Simulation summary

With DFT-r2SCAN, we obtain for the K<sub>6</sub>O(10-10) surface (P6<sub>3</sub>/m) (remark: perhaps lowered by a distortion) an E<sub>surf</sub> of 0.13 J m⁻². With r2SCAN+rVV10, we obtain for BiRbCsSb (P2<sub>1</sub>2<sub>1</sub>2<sub>1</sub>) a ρ of 5.03 g/cm3, a formation energy with respect to competing phases of 13 meV per atom and a cohesive energy of 2.28 eV atom⁻¹.